{"formula": "initially bare Al(110), after adsorbing 26.7 O per nm²", "case": "0.90 nm² cell", "xc": "r2SCAN+rVV10", "remark": "a rebuilt layer, which a real surface needn't reach; this method missed its lab check on level shifts", "work function (WF) [eV]": 4.63, "ΔΦ relative to the unmodified surface [eV]": 0.45}
{"formula": "gas-phase dissociative electron attachment e⁻ + EtCHO → CH3CH2CO + H⁻", "case": "parent molecule: propanal", "xc": "ωB97M-V//ωB97X-D3(BJ)", "remark": "not checked against measurements", "thermochemical onset at 0 K [eV]": 3.01}
{"formula": "monoclinic HfO₂ with a (100) twin boundary", "xc": "GGA-PBEsol", "remark": "not checked against measurements", "grain boundary energy [J m-2]": 0.066}
{"formula": "InGaZnO₄ in a low-density amorphous state at 5.24 g/cm³", "case": "Zn atom (neighbours O at 1.88, 1.89 and 1.91 Å; nearest metal Ga at 3.02 Å; 2.06 Å from the defect) at an O vacancy (charge +1; the missing O was bonded to 2 Ga and 1 Zn; nearest metals Ga at 1.8 Å, Zn at 2.1 Å, Ga at 2.5 Å, In at 3.4 Å and In at 3.7 Å)", "xc": "r²SCAN", "remark": "a learned potential made the glass; this form is never the stable one in HSE06", "local s spin magnetization inside the PAW sphere [electrons]": 0.001, "p contribution to the atom's net spin in its projector augmented-wave (PAW) sphere [electrons]": 0.009, "n_d↑ − n_d↓ in the atom's PAW sphere [electrons]": 0.015}
{"formula": "the gas-phase dissociative ionization e⁻ + RuBr(CO)3 → Ru(CO)3 + Br⁺ + 2 e⁻", "xc": "ωB97M-V//ωB97X-D3(BJ)", "remark": "not checked against measurements", "thermochemical onset at 0 K [eV]": 14.82}
{"formula": "hydrolysis of the Sn–O bond in the SnO₂ cluster model Sn(OH)₃-OSn(OH)₃ by H2O in aqueous solution", "case": "hydrolysis in pure H₂O, 3 explicit waters in addition to the reactants", "xc": "ωB97M-V/SMD//B3LYP-D4", "remark": "this method missed its lab check; the metal has fewer neighbors than in many solids, so may react far more easily than its film; the metal may hold too few waters; ωB97M-V's barriers on metals are below measured ones; forms with a further bridge, which can be much lower, were left out", "activation free energy at 25 °C (largest rise from the reactants or any earlier minimum) [kJ mol⁻¹]": 45.2, "log10 of the per-bond transition state theory rate in s⁻¹ at 25 °C in pure H2O": 4.9}
{"formula": "amorphous oxide with a metal composition of In:Ga:Zn = 3:1:1", "case": "O atom (bonded to 1 In, 1 Ga and 1 Zn; 2.00 Å from the defect) at interstitial H (charge -1; as a hydroxyl; nearest metals Ga at 2.4 Å, Zn at 2.7 Å, Ga at 2.8 Å, Zn at 2.8 Å and Zn at 3.0 Å)", "xc": "LAK on r2SCAN geometries", "remark": "such values missed their lab check; a learned potential made the glass; it may ionize in a larger cell; metals trap two of the electrons, and in HSE06 such forms are almost never as stable as charge +1; includes a lasting rearrangement of the glass", "¹⁷O quadrupole coupling constant (C_Q) [MHz]": 3.68}
{"formula": "second transition state in the aqueous cleavage of the Si-O bond of C8H24O4Si4 (SMILES C[Si]1(C)O[Si](C)(C)O[Si:1](C)(C)[O:2][Si](C)(C)O1, between its mapped atoms) by OH⁻", "case": "3 further explicit waters, etchant at 1 mol/L, associative path; at this point: Si-O breaks", "xc": "B3LYP-D4/C-PCM", "Si–O distance to the leaving group [Å]": 2.311, "imaginary frequency magnitude [cm⁻¹]": 113}
{"formula": "Fe–Ru pair (neutral atoms, isolated)", "case": "lowest-energy state found, with respect to the isolated atoms", "xc": "scalar-relativistic CCSD(T)", "remark": "not checked against measurements", "interaction energy at a separation of 1.5 Å [eV]": 4.886}
{"formula": "an isolated pair of neutral H and Ge atoms", "case": "lowest electronic state found, head-on collision, by centre-of-mass energy", "xc": "scalar-relativistic r2SCAN", "remark": "not checked against measurements", "minimum approach distance at an energy of 1000 eV [Å]": 0.1647, "minimum approach distance at an energy of 3000 eV [Å]": 0.0843}
{"formula": "Cu substituting for Ru at the coincidence interface of RuAl(110) with Si-terminated 3C-SiC(111)", "case": "one solute atom per 1.64 nm², matched at 13:20 surface cells, rotated by 16.1°, SiC strained by 0.8% and -1.3%", "xc": "r²SCAN", "remark": "this method missed its lab check; an idealized interface, with no sites tried inside the SiC; the host has moments that may be an artifact; includes a transfer of charge that parted faces wouldn't have", "free-surface minus interface segregation energy per solute atom (Rice-Wang, negative = embrittling), with the solute on the SiC fracture surface [eV]": 1.36, "change in work of separation per unit area, solute on the SiC fracture surface [J m-2]": 0.13}
{"formula": "decomposition of adsorbed MoO(HCl)(NH)Cl₃ to adsorbed MoO(NH)Cl₃ and HCl over the Mo/N-terminated (001) surface of β-Mo₂N", "xc": "harmonic transition-state theory on optB88-vdW//rev-vdW-DF2", "remark": "the same calculation in rev-vdW-DF2 missed its lab check on barriers; no saddle, as the path falls straight to the products", "log10 k_fwd (s⁻¹) at 200 °C": 12.8, "log10 k_fwd (s⁻¹) at 300 °C": 12.8, "log10 k_fwd (s⁻¹) at 400 °C": 12.8, "log₁₀(k_−1/s⁻¹), reverse step, per site with θ = 1 for each reacting adsorbate, T = 300 °C": 0.9}